formula & symmetry & case & functional & result \\
\hline
Ga$_3$Li$_4$Si$_3$O$_{12}$Cl & P$\bar{4}$3n & - & r²SCAN, of the electrons alone, at long wavelengths & birefringence 0.000; refractive index 1.590 \\
SnGa$_2$O$_4$ & Ama2 & - & PBEsol & formation energy -1.70 eV per atom \\
NaNbB2O6 & R-3 & temperature: 300, grain: 20 & Boltzmann equation in PET-MAD, on a structure that the potential relaxed and DFT didn't & mean lattice thermal conductivity at 300 K by the Boltzmann equation in a learned potential 5.15 W/(m K); lattice thermal conductivity in its best direction at 300 K by the Boltzmann equation in a learned potential 6.63 W/(m K); lattice thermal conductivity in its worst direction at 300 K by the Boltzmann equation in a learned potential 2.19 W/(m K); ratio of the best direction's lattice thermal conductivity to the worst's at 300 K by the Boltzmann equation in a learned potential 3.03; mean lattice thermal conductivity with one isotope of each element at 300 K by the Boltzmann equation in a learned potential 5.21 W/(m K); mean width of the phonons, as a share of their frequency, at 300 K by the Boltzmann equation in a learned potential 2.8 % \\
Ga$_2$CsSbSe$_2$ & P$\bar{4}$m2 & - & r²SCAN+rVV10 & volume 29.4 Å³ per atom \\
CuCsS$_2$ & Cmcm & - & r2SCAN & formation energy -0.71 eV per atom \\
K$_5$Br$_7$ & C2/m & - & HSE06 & calculated least direct gap 3.32 eV \\
Hg2Mo2O7 & P-1 & - & r²SCAN with independent particles and HSE06's gap & electronic permittivity by independent particles 4.88; Abbe number 15.7; spread of the onset of absorption between polarisations 0.14 eV; absorption coefficient at 589 nm 0.00 per μm \\
Cu$_4$Sr$_3$ & R$\bar{3}$m & - & r²SCAN+rVV10 & density 4.60 g/cm³; energy above competing phases 17 meV/atom; cohesive energy 3.22 eV/atom; states at Fermi level 0.49 per eV per atom \\
NbInS$_2$ & P$\bar{6}$m2 & - & r²SCAN with spin-orbit coupling & mean spin splitting at the Fermi level in r2SCAN 41 meV \\
CdKGeF$_7$ & C2 & - & HSE06 & calculated band gap 6.39 eV \\
YAu2 & I4/mmm & - & r2SCAN & volume 20.9 Å³ per atom \\
PbRbIBr$_2$ & P4/mbm & - & r²SCAN+rVV10 & binding energy of the lowest exciton with the ions' screening 0.0321 eV; radius of the lowest exciton with the ions' screening 18.6 Å; phonon energy under which nine tenths of the ions' screening lies 19 meV; share by which the ions weaken the lowest exciton's binding 67 %; ratio of the direct exciton's binding energy to the energy of the highest polar phonons 1.71 \\
PtMgI$_6$ & P312 & element: I & r²SCAN with spin-orbit coupling & field gradient Vzz at I 76.59 10²¹ V/m²; asymmetry η of the gradient at I 0.43; quadrupole coupling of ¹²⁷I 1274.2 MHz; frequency of ¹²⁷I's highest NQR line 369.6 MHz \\
TeO2 & Pna21 & - & DD-r²SCANH with spin-orbit coupling & excess of the least direct gap over the band gap by DD-r2SCANH 0.09 eV \\
YAl2Si2 & P-3m1 & - & r2SCAN & formation energy -0.41 eV per atom \\
Zn2P2Se6 & R-3 & start: r²SCAN & GW (G0W0 from r²SCAN) & calculated band gap 2.45 eV \\